{"formula": "gaseous Rh(CO)2", "case": "name: dicarbonylrhodium", "xc": "ωB97X-D3(BJ)", "net Hirshfeld charge on the Rh atom [e]": 0.18, "Hirshfeld charge per carbonyl ligand [e]": -0.09, "Hirshfeld Nα − Nβ for the Rh atom": 0.75, "Hirshfeld spin per CO": 0.13}
{"formula": "*SiHCH3 → *SiCH3 + *H on CoSi2(111) (Si-terminated)", "xc": "r2SCAN+rVV10//rev-vdW-DF2", "remark": "the same calculation in rev-vdW-DF2 missed its lab check; the barrier may be too low, as DFT didn't follow the whole path", "transition-state energy relative to the adsorbed reactant [eV]": 0.82}
{"formula": "the reaction SiBr3N(CH3)2* → SiBr2N(CH3)2* + Br* on Si-terminated C49-TiSi2(021) (axes a < c < b)", "xc": "harmonic transition-state theory on rev-vdW-DF2", "remark": "this method missed its lab check on barriers", "log10 of the rate constant of the forward reaction in s⁻¹ at 200 °C": 9.0, "log10 of the rate constant of the forward reaction in s⁻¹ at 300 °C": 9.6, "log10 of the rate constant of the forward reaction in s⁻¹ at 400 °C": 10.0, "log10 of the reverse rate coefficient in s⁻¹ per surface site at 300 °C, for unit coverages of the reacting species": -1.4, "log10 of the reactive uptake coefficient per gas-surface collision at T = 300 °C": -2.7}
{"formula": "first intermediate in the aqueous cleavage of the Si-N bond of Si(OH)3-NHSiH3 (a cluster model of silicon nitride) by HO2⁻ (keeping its O-O bond)", "case": "3 further explicit waters, etchant at 1 mol/L, associative path; at this point: adduct", "xc": "B3LYP-D4/C-PCM", "silicon–nitrogen separation along the bond to the leaving group [Å]": 1.744}
{"formula": "adsorbed OH on Sc–Si-terminated ScSi(010) (lattice constants ordered c < a < b)", "xc": "rev-vdW-DF2", "remark": "this method missed its lab check", "formation energy relative to H2O(g) and H2(g) [eV]": -1.81}
{"formula": "self-trapped holes (a peroxide at charge +2) in amorphous In-Ga oxide (In:Ga = 3:1)", "case": "on atoms within a few Å of an O site at the top of the valence band, originally bonded to Ga at 1.82 Å, In at 2.06 Å, In at 2.10 Å", "xc": "HSE", "remark": "a learned potential made the glass; not checked against measurements, and a related check on crystals missed; a single hole may be bound too weakly; one site in one model; includes a lasting rearrangement of the glass", "effective correlation energy U [eV]": -0.90}
{"formula": "amorphous Ga-Zn oxide (Ga:Zn = 1:1)", "case": "O atom (bonded to 1 Ga and 2 Zn at 1.83 to 1.95 Å), defect-free, quenched sample 2", "xc": "LAK on r2SCAN geometries", "remark": "such values missed their lab check; a learned potential made the glass", "¹⁷O quadrupolar coupling constant C_Q [MHz]": 3.45}
{"formula": "free pair of neutral niobium and iridium atoms", "case": "lowest state found, referenced to the free atoms", "xc": "scalar-relativistic Hartree-Fock", "remark": "not checked against measurements", "interatomic potential energy U(r) at r = 0.35 Å [eV]": 10592.3, "interatomic potential energy U(r) at r = 0.4 Å [eV]": 7274.9, "interatomic potential energy U(r) at r = 0.45 Å [eV]": 5082.3, "interatomic potential energy U(r) at r = 0.5 Å [eV]": 3590.5, "interatomic potential energy U(r) at r = 0.6 Å [eV]": 1927.1, "interatomic potential energy U(r) at r = 0.7 Å [eV]": 1111.2}
{"formula": "tetragonal SrAg2Ge2", "sg": "I4/mmm", "xc": "RPBE + Boltzmann transport", "remark": "the same calculation in r2SCAN missed its lab check", "ρa(673 K), phonon-limited [μΩ·cm]": 46.8, "phonon-limited electrical resistivity along c at 673 K [μΩ·cm]": 21.8, "phonon-limited electrical resistivity at 673 K, averaged over directions [μΩ·cm]": 33.8}
{"formula": "Lu-substituted wurtzite AlN (50% cation-site substitution)", "case": "zero pressure, one Al24Lu24N48 SQS, single-domain state", "xc": "LDA", "remark": "not checked against measurements", "elastic constant C11 [GPa]": 248, "elastic constant C12 [GPa]": 147, "elastic constant C13 [GPa]": 134, "elastic constant C33 [GPa]": 158, "elastic constant C44 [GPa]": 91}
{"formula": "interstitial F in amorphous In-Ga oxide (In:Ga = 2:1)", "case": "mean over sites, Fermi level at the conduction band minimum, against ½F2", "xc": "r²SCAN", "remark": "a learned potential made the glass; not checked against measurements", "E_form, charge state -1 [eV]": -2.82}
{"formula": "threefold-coordinated Ga with a dangling bond, bonded to two As and one O, near the interface of Al2O3 on the cation-terminated In0.5Ga0.5As(001) surface", "case": "0.5 Å into the In0.5Ga0.5As from interface 1, the upper cation-terminated (001) face of In0.5Ga0.5As against Al2O3, total charge 0, reaction: Ga-H → bare Ga + H in a nearby bond", "xc": "HSE06 + transition-state theory with a kT/h prefactor", "remark": "one path at one site in one model; the bonds that change differ from those named; not checked against measurements", "log10 kf (kf in s⁻¹, ZPE-corrected) at 125 °C": -8.8, "log10 kf (kf in s⁻¹, ZPE-corrected) at 400 °C": 0.3}
{"formula": "α-Al2O3", "case": "C_Al–C_Al complex, charge +2, Ci symmetry, local vibrational mode: the 2nd highest of 6, shared by the defect's C and C", "xc": "r²SCAN", "remark": "its lab check passed, but had no case like this", "change in harmonic wavenumber when both of the defect's carbon-12 atoms are replaced by carbon-13 [cm^-1]": -42.4}
{"formula": "Si2=N• dangling bond near the Si4O5N2/Si(001) interface", "case": "4.6 Å into the amorphous Si4O5N2 from interface 2, total charge 0, reaction: N• + H2 → N-H + H", "xc": "r2SCAN + harmonic transition-state theory", "remark": "one path at one site in one model; only H's modes are counted; no tunnelling; not checked against measurements", "reverse-rate isotope ratio, H over D, at T = 125 °C": 2.4, "reverse-rate isotope ratio, H over D, at T = 400 °C": 2.0}
{"formula": "the reaction AlH(CH3CH(CH3)O)* → Al(CH3CH(CH3)O)* + H* on Al-terminated γ-TiAl(110)", "xc": "optB88-vdW//rev-vdW-DF2", "remark": "this method puts whole depositions too far uphill", "reaction energy relative to isolated adsorbed species, without coadsorbate interactions [eV]": 0.04}
{"formula": "otherwise H-covered Si(001)-2×1", "case": "band of the symmetric B-H stretch of BH2 bonded to Ge and Si (one mode per cell) at the reacting site after the step BH3(g) → BH2* + H* (at the two atoms of one dimer (bare Si and bare Ge)), 2.4 nm² cell", "xc": "rev-vdW-DF2", "remark": "the product may have lower forms", "harmonic normal-mode frequency [cm^-1]": 2419}